Simulation summary

CH$_{2}$ adsorbed on CH$_{3}$-precovered Mo(110) with 5.3 CH$_{3}$ per nm² (periodic surface cell of 1.12 square nanometres) was studied in r2SCAN+rVV10//rev-vdW-DF2 (remark: the same calculation in rev-vdW-DF2 missed its lab check on clean surfaces; the layer rearranges into a higher form than its reference, and a lower one may exist), where its formation energy referenced to gas-phase CH$_{4}$ and H$_{2}$ equals 0.65 eV and its shift in adsorption energy vs. the clean surface (positive if weaker) equals 0.46 eV.